With r²SCAN, we obtain for VCoGe2 [P4/nmm] ((001)-plane biaxial strain: +1%, cell clamped out of plane) a mean distance to the nearest neighbour of 2.482 Å, a shortest distance from Co to its first shell of neighbours of 2.328 Å and a longest distance from Co to its first shell of neighbours of 2.800 Å.
Calculations on In4GaAlN6 [P3] (shear strain of +3% between the [11-20] and [1-100] directions) with r²SCAN yield a mean distance to the nearest neighbour of 2.006 Å, a shortest distance from Al to its first shell of neighbours of 1.873 Å and a longest distance from Al to its first shell of neighbours of 1.946 Å.
Calculations on Sc2TaCo [Imm2] ((010)-plane biaxial strain: +2%, cell clamped out of plane) with r²SCAN yield a mean distance to the nearest neighbour of 2.629 Å, a shortest distance from Co to its first shell of neighbours of 2.438 Å and a longest distance from Co to its first shell of neighbours of 2.886 Å.
With r²SCAN, we obtain for Ti6ZnSn [P4/mmm] (under uniaxial strain of -3% in the [001] direction, other dimensions fixed) a mean distance to the nearest neighbour of 2.822 Å, a shortest distance from Zn to its first shell of neighbours of 2.789 Å and a longest distance from Zn to its first shell of neighbours of 2.872 Å.
With r²SCAN, we obtain for Ta2Ni5Pd5 [Pmmm] (under uniaxial strain of -3% in the [010] direction, other dimensions fixed) a mean distance to the nearest neighbour of 2.608 Å, a shortest distance from Ta to its first shell of neighbours of 2.558 Å and a longest distance from Ta to its first shell of neighbours of 2.674 Å.
Calculations on ordered Cd0.75Hg0.25S0.5Se0.5 [R3m] ((11-20)-plane biaxial strain: +1.6%, cell clamped out of plane) with HSE06 yield a mean distance to the nearest neighbour of 2.618 Å, a shortest distance from Cd to its first shell of neighbours of 2.582 Å and a longest distance from Cd to its first shell of neighbours of 2.698 Å.
Calculations on Zr2O [P-3m1] (on the lattice of Ti2O) with r²SCAN yield a mean distance to the nearest neighbour of 2.136 Å and a mean distance from the Zr site to its 3 nearest neighbours of 2.136 Å.
Calculations on Pd7Ni2Sn2Sb [P-3m1] (at the lattice parameters of Cu7Ni2Sn2Sb) with PBEsol yield a mean distance to the nearest neighbour of 2.574 Å and a mean distance from the Pd site to its first shell of neighbours of 2.725 Å.
Calculations on ordered HfIrCoGa0.5Al0.5 [P-4m2] ((001)-plane biaxial strain: -2.4%, cell clamped out of plane) with PBEsol yield a mean distance to the nearest neighbour of 2.611 Å, a shortest distance from Ir to its first shell of neighbours of 2.606 Å and a longest distance from Ir to its first shell of neighbours of 2.627 Å.
Calculations on HfZrSn2S8 [C2/m] (+2.4% biaxial strain in the (001) plane, other dimensions held) with r²SCAN yield a mean distance to the nearest neighbour of 2.569 Å, a shortest distance from Sn to its first shell of neighbours of 2.576 Å and a longest distance from Sn to its first shell of neighbours of 2.640 Å.
With r²SCAN, we obtain for V5Re6Si [Cmmm] (at the lattice parameters of V5Mn6Si) a mean distance to the nearest neighbour of 2.572 Å and a mean distance from the Re site to its 8 nearest neighbours of 2.581 Å.
Calculations on Ca3Hg2As4 [C2/m] (at the lattice parameters of Ca3Zn2As4) with r²SCAN yield a mean distance to the nearest neighbour of 2.712 Å and a mean distance from the Hg site to its 4 nearest neighbours of 2.713 Å.
Calculations on TaW3Se8 [Pmm2] ((010)-plane biaxial strain: +1.6%, cell clamped out of plane) with r²SCAN+D3(BJ) yield a mean distance to the nearest neighbour of 2.550 Å, a shortest distance from W to its first shell of neighbours of 2.544 Å and a longest distance from W to its first shell of neighbours of 2.551 Å.
With r²SCAN+D3(BJ), we obtain for C7H5Cl2NO2 [P-1] (on the lattice of C7H5Br2NO2) a mean distance to the nearest neighbour of 1.219 Å and a mean distance from the Cl site to its first shell of neighbours of 1.732 Å.
Calculations on YbIn2O4 [C2/m] (shear strain of +4.5% between the [0001] and [1-100] directions) with r²SCAN yield a mean distance to the nearest neighbour of 2.084 Å, a shortest distance from O to its first shell of neighbours of 1.989 Å and a longest distance from O to its first shell of neighbours of 2.304 Å.
Calculations on Cs3Na3Sb2 [P3m1] (on the lattice of Cs3Na3Bi2) with HSE06 yield a mean distance to the nearest neighbour of 3.485 Å and a mean distance from the Sb site to its first shell of neighbours of 3.580 Å.